YPt2Zn (Pnma) by DFT-r2SCAN → Y 4d PDOS at EF (states/eV/Y atom) 0.74, Pt 5d PDOS at EF (states/eV/Pt atom) 0.19, Zn 3d PDOS at EF (states/eV/Zn atom) 0.015
Nb₃Sb₂S₆ (P6₃/mcm) by DFT-r2SCAN → Nb 4d PDOS at EF (states/eV/Nb atom) 0.91, Sb 5s PDOS at EF (states/eV/Sb atom) 0.046, Sb 5p PDOS at EF (states/eV/Sb atom) 0.28, S 3p PDOS at EF (states/eV/S atom) 0.11
Nb₃Mn₄Al (P4/mmm) by DFT-r2SCAN → Nb 4d PDOS at EF (states/eV/Nb atom) 0.41, Mn 3d PDOS at EF (states/eV/Mn atom) 0.34, Al 3p PDOS at EF (states/eV/Al atom) 0.21
InTiTe₂ (P3̄m1) by r2SCAN+rVV10 → In 5s PDOS at EF (states/eV/In atom) 0.039, In 5p PDOS at EF (states/eV/In atom) 0.19, Ti 3d PDOS at EF (states/eV/Ti atom) 1.03, Te 5s PDOS at EF (states/eV/Te atom) 0.009, Te 5p PDOS at EF (states/eV/Te atom) 0.10
La₆InSi₂ (Immm) by DFT-r2SCAN → La 5d PDOS at EF (states/eV/La atom) 0.92, La 4f PDOS at EF (states/eV/La atom) 0.074, In 5s PDOS at EF (states/eV/In atom) 0.022, In 5p PDOS at EF (states/eV/In atom) 0.24, Si 3p PDOS at EF (states/eV/Si atom) 0.15
Pd5Cu3 (Fmmm) by DFT-r2SCAN → Pd 4d PDOS at EF (states/eV/Pd atom) 0.88, Cu 3d PDOS at EF (states/eV/Cu atom) 0.19
Sc₂IrCuGa₄ (Amm2) by DFT-r2SCAN → Sc 3d PDOS at EF (states/eV/Sc atom) 0.63, Ir 5d PDOS at EF (states/eV/Ir atom) 0.33, Cu 3d PDOS at EF (states/eV/Cu atom) 0.079, Ga 4s PDOS at EF (states/eV/Ga atom) 0.023, Ga 4p PDOS at EF (states/eV/Ga atom) 0.22
CaAu8Zn4 (I4/mmm) by DFT-r2SCAN → Ca 3d PDOS at EF (states/eV/Ca atom) 0.25, Au 5d PDOS at EF (states/eV/Au atom) 0.063, Zn 3d PDOS at EF (states/eV/Zn atom) 0.006